DFT results

When Mg2Pd4SnSi (P4/mmm) is calculated with r2SCAN, for the best-conducting or the mean polarisation, the energy of the lowest plasmon for the best-conducting or the mean polarisation is 2.30 eV.
We ran r2SCAN, for the best-conducting or the mean polarisation on Ca2Pd2In (C2/c) (remark: above a zero of ε1 at 3.92 eV that is too damped to count) and found that its energy of the lowest plasmon for the best-conducting or the mean polarisation is 10.28 eV.
When PtCdSi (Pnma) is calculated with r2SCAN, for the best-conducting or the mean polarisation, the energy of the lowest plasmon for the best-conducting or the mean polarisation is 15.54 eV.
When ZrCuSi (Pnma) is calculated with r2SCAN, for the best-conducting or the mean polarisation, the energy of the lowest plasmon for the best-conducting or the mean polarisation is 17.87 eV.
When ScZnGe (Pnma) (wavelength: 633, thickness: 10) is calculated with PBE, for the best-conducting or the mean polarisation, the energy of the lowest plasmon for the best-conducting or the mean polarisation is 14.80 eV.
We ran r2SCAN+rVV10, for the best-conducting or the mean polarisation on HfSeI (P42/mmc) and found that its energy of the lowest plasmon for the best-conducting or the mean polarisation is 19.40 eV.
When Ti2InB2 (P-6m2) is calculated with r2SCAN+rVV10, for the best-conducting or the mean polarisation, the energy of the lowest plasmon for the best-conducting or the mean polarisation is 18.34 eV.
We ran PBEsol, for the best-conducting or the mean polarisation on Li2NiGe (F-43m) (wavelength: 633, thickness: 10) and found that its energy of the lowest plasmon for the best-conducting or the mean polarisation is 14.57 eV.
We ran PBEsol, for the best-conducting or the mean polarisation on HfTa15O35 (Amm2) (wavelength: 633, thickness: 10) and found that its energy of the lowest plasmon for the best-conducting or the mean polarisation is 1.98 eV.
We ran r2SCAN, for the best-conducting or the mean polarisation on SrPt (P63/mmc) and found that its energy of the lowest plasmon for the best-conducting or the mean polarisation is 8.03 eV.
We ran PBEsol, for the best-conducting or the mean polarisation on SrCo2P2 (I4/mmm) (wavelength: 633, thickness: 10) (remark: above a zero of ε1 at 1.59 eV that is too damped to count) and found that its energy of the lowest plasmon for the best-conducting or the mean polarisation is 15.91 eV.
We ran r2SCAN, for the best-conducting or the mean polarisation on post-perovskite NaIrO3 and found that its energy of the lowest plasmon for the best-conducting or the mean polarisation is 1.79 eV.